Computed values

3-layer stack of H-MoTe2 in AbA BcB AbA stacking, stacking listed bottom to top, anions in uppercase, under an out-of-plane electric field D/ε0, positive pointing up, fixed atomic positions, step = top minus bottom vacuum potential, excluding the drop of the applied field itself by LDA (remark: not checked against measurements) => potential step under an external out-of-plane electric field of -2 V/nm -3795.5 mV, potential step under an external out-of-plane electric field of -1 V/nm -1898.9 mV, potential step under an external out-of-plane electric field of -0.4 V/nm -759.7 mV, potential step under an external out-of-plane electric field of 0 V/nm 0.0 mV, potential step under an external out-of-plane electric field of 0.4 V/nm 759.7 mV, potential step under an external out-of-plane electric field of 1 V/nm 1898.9 mV
H-type MoS₂/WS₂ heterobilayer with AbA/BaB stacking (bottom/top), sites lettered from the bottom, anions in capitals, strained to a common lattice, in an applied vertical field D/ε0, positive upward, atoms held fixed, steps are vacuum above minus below, without the applied field's own drop by r2SCAN+rVV10 (remark: not checked against measurements) => potential step under an external out-of-plane electric field of -2 V/nm -2007.7 mV, potential step under an external out-of-plane electric field of -1 V/nm -988.3 mV, potential step under an external out-of-plane electric field of -0.4 V/nm -376.7 mV, potential step under an external out-of-plane electric field of 0 V/nm 31.1 mV, potential step under an external out-of-plane electric field of 0.4 V/nm 438.8 mV, potential step under an external out-of-plane electric field of 1 V/nm 1050.8 mV
a parallel bilayer of MoSi2N4 in AbBcBbA BcCaCcB stacking, sites lettered from the bottom, anions in capitals, in an applied vertical field D/ε0, positive upward, atoms held fixed, steps are vacuum above minus below, without the applied field's own drop by r2SCAN+rVV10 (remark: not checked against measurements) => potential step under an external out-of-plane electric field of -2 V/nm -2948.2 mV, potential step under an external out-of-plane electric field of -1 V/nm -1409.3 mV, potential step under an external out-of-plane electric field of -0.4 V/nm -485.9 mV, potential step under an external out-of-plane electric field of 0 V/nm 129.7 mV, potential step under an external out-of-plane electric field of 0.4 V/nm 745.3 mV, potential step under an external out-of-plane electric field of 1 V/nm 1668.8 mV
van der Waals stack of 3 MoSe₂ monolayers in AbA/BcB/AbA registry, stacking listed bottom to top, anions in uppercase, under an out-of-plane electric field D/ε0, positive pointing up, fixed atomic positions, step = top minus bottom vacuum potential, excluding the drop of the applied field itself by LDA (remark: not checked against measurements) => potential step under an external out-of-plane electric field of -2 V/nm -3379.1 mV, potential step under an external out-of-plane electric field of -1 V/nm -1692.7 mV, potential step under an external out-of-plane electric field of -0.4 V/nm -677.1 mV, potential step under an external out-of-plane electric field of 0 V/nm 0.0 mV, potential step under an external out-of-plane electric field of 0.4 V/nm 677.1 mV, potential step under an external out-of-plane electric field of 1 V/nm 1692.7 mV
α-In2Se3-type monolayer of In2S3 in its polar form, the polar form is taken with its fourfold metal below and sixfold above, in an applied vertical field D/ε0, positive upward, atoms held fixed, steps are vacuum above minus below, without the applied field's own drop by r2SCAN+rVV10 (remark: not checked against measurements) => potential step under an external out-of-plane electric field of -2 V/nm -3172.9 mV, potential step under an external out-of-plane electric field of -1 V/nm -2406.1 mV, potential step under an external out-of-plane electric field of -0.4 V/nm -1945.8 mV, potential step under an external out-of-plane electric field of 0 V/nm -1639.0 mV, potential step under an external out-of-plane electric field of 0.4 V/nm -1332.0 mV, potential step under an external out-of-plane electric field of 1 V/nm -871.3 mV
MoS₂ (4 layers, stacked AbA BcB CaC AbA), stacking listed bottom to top, anions in uppercase, under an out-of-plane electric field D/ε0, positive pointing up, fixed atomic positions, step = top minus bottom vacuum potential, excluding the drop of the applied field itself by LDA (remark: not checked against measurements) => potential step under an external out-of-plane electric field of -2 V/nm -4418.2 mV, potential step under an external out-of-plane electric field of -1 V/nm -2334.3 mV, potential step under an external out-of-plane electric field of -0.4 V/nm -1084.3 mV, potential step under an external out-of-plane electric field of 0 V/nm -250.9 mV, potential step under an external out-of-plane electric field of 0.4 V/nm 582.6 mV, potential step under an external out-of-plane electric field of 1 V/nm 1832.6 mV
bilayer HfSe₂ (antiparallel, AbC AcB stacking), stacking listed bottom to top, anions in uppercase, under an out-of-plane electric field D/ε0, positive pointing up, fixed atomic positions, step = top minus bottom vacuum potential, excluding the drop of the applied field itself by LDA (remark: not checked against measurements; rough where the gap nearly closes) => potential step under an external out-of-plane electric field of -2 V/nm -2018.8 mV, potential step under an external out-of-plane electric field of -1 V/nm -941.1 mV, potential step under an external out-of-plane electric field of -0.4 V/nm -309.9 mV, potential step under an external out-of-plane electric field of 0 V/nm 110.8 mV, potential step under an external out-of-plane electric field of 0.4 V/nm 531.7 mV, potential step under an external out-of-plane electric field of 1 V/nm 1163.1 mV
a 3-layer stack of BN in Ab Bc Ab stacking, sites lettered from the bottom, anions in capitals, in an applied vertical field D/ε0, positive upward, atoms held fixed, steps are vacuum above minus below, without the applied field's own drop by r2SCAN+rVV10 (remark: not checked against measurements) => potential step under an external out-of-plane electric field of -2 V/nm -1234.8 mV, potential step under an external out-of-plane electric field of -1 V/nm -617.4 mV, potential step under an external out-of-plane electric field of -0.4 V/nm -247.0 mV, potential step under an external out-of-plane electric field of 0 V/nm 0.0 mV, potential step under an external out-of-plane electric field of 0.4 V/nm 247.0 mV, potential step under an external out-of-plane electric field of 1 V/nm 617.5 mV